Simulation summary

NaBa3Sc2InAs2O5 [I-4m2], (001) surface
functional: r2SCAN
remark: may be polar
surface energy γ: 0.87 J/m2

NdMnGe [P4/nmm, No. 129]
functional: r2SCAN
volume: 21.7 Å³ per atom

Ag2CdGePo4 [I-4]
functional: r2SCAN+rVV10
E_f: 0.02 eV atom⁻¹

NaV(SO4)F2 [P21/c, No. 14]
functional: r2SCAN+U
volume: 11.9 Å³ per atom